Computed values

According to rev-vdW-DF2, the dissociation of adsorbed HCOOH into COOH* and H* on Ru(0001) carrying 0.6 p-cymene per nm² (1.59 nm² cell, cymene: p-cymene) (remark: this method missed its lab check on clean surfaces' barriers; any barrier to entering the layer is left out) has a transition-state energy referenced to the vapour-phase reactant of -0.53 eV.
At the DFT-PBEsol level, R3c LiTaO3 with a 180° domain wall on (11-20) (Y-wall, c-plane biaxial strain +3%) shows a wall thickness 2ξ for a tanh profile of 2.9 Å.
According to LC-ωPBE-D3(BJ)/SMD//B3LYP-D4 with no outer waters, the aqueous conversion of [Cu(C6H5N3)2(H2O)]⁺ (T-shaped, singlet, ligand bound by 2 ring N, protonated at ring N ×2) to [Cu(C6H5N3)2]⁺ (linear, singlet, ligand bound by 2 ring N, protonated at ring N ×2) (balanced by liquid water; ligand, in any protonation state: benzotriazole) (remark: not checked against measurements) has a standard Gibbs energy change at 25 °C of -8.3 kJ/mol.
According to DD-PBE0 on HSE06 geometries, the complex formed by a Mg-for-In substitution and a Mg-for-In substitution in c-indium(III) oxide (charge -1, spin 1/2, on the In site with 6 O at a mean 2.18 Å and the In site with 6 O at a mean 2.19 Å, about C1 symmetry, nucleus: In with 5 O at 2.11 to 2.20 Å, 2.56 Å from the atom with the most spin) (remark: this charge is never the stable one) has a C_Q(¹¹⁵In) of 126 MHz and a net spin within the atom's Voronoi cell of -0.003 electrons.